Computed values

YTiSbO$_6$ [Pna2$_1$] was studied in hybrid DFT (HSE06), where its magnetization M equals 0.00 Bohr magnetons per atom. SbTe [Fm$\bar{3}$m] was studied in r2SCAN+rVV10, where its magnetization M equals 0.00 Bohr magnetons per atom. Ag4Bi2O5 [Pnna] was studied in hybrid DFT (HSE06), where its magnetization M equals 0.00 Bohr magnetons per atom. CuPO$_3$F [P2$_1$/c] was studied in r2SCAN+U, where its magnetization M equals 0.00 Bohr magnetons per atom. Within DFT (r2SCAN), Sc$_3$AgS [Cmcm] is found to have a magnetization M of 0.00 Bohr magnetons per atom. Ca2Ru5Ga9 [I4/mmm] was studied in DFT (r2SCAN), where its magnetization M equals 0.00 Bohr magnetons per atom. ordered MgSn$_{0.5}$Si$_{0.5}$N$_2$ [I$\bar{4}$2m] was studied in r2SCAN+rVV10, where its magnetization M equals 0.00 Bohr magnetons per atom. 3R-CaGe2 [R-3m] was studied in optB86b-vdW, where its magnetization M equals 0.00 Bohr magnetons per atom.